DFT results

HSE06 hybrid DFT run on BiInO4 (Cmmm) finished: calculated minimum direct band gap = 0.73 eV, calculated band gap including spin-orbit coupling = 0.78 eV
HSE06 hybrid DFT run on InSiO3 (P-31m) finished: calculated minimum direct band gap = 4.37 eV, calculated density = 4.77 g/cc, energy relative to the most stable decomposition products = 65 meV/atom
HSE06 hybrid DFT run on Zr3SnO8 (P-43m) finished: calculated minimum direct band gap = 5.83 eV
HSE06 hybrid DFT run on ThTiO4 (I41/a) finished: calculated minimum direct band gap = 5.56 eV, calculated band gap including spin-orbit coupling = 5.40 eV